First-principles data

At the PBEsol level, the band of the wag of SiH2 bonded to C and Si (mixed with the rock of CH3 bonded to Si; Si-C stretch of CH3 bonded to Si; one mode per cell) at the reacting site after the step SiH3CH3(g) → SiH2CH3* + H* (at an adatom and the nearest rest atom (bare Si and bare Si)) on clean Si(111)-2×2 with adatoms (1.5 nm² cell) (remark: the product may have lower forms) shows a harmonic wavenumber of 641 cm-1.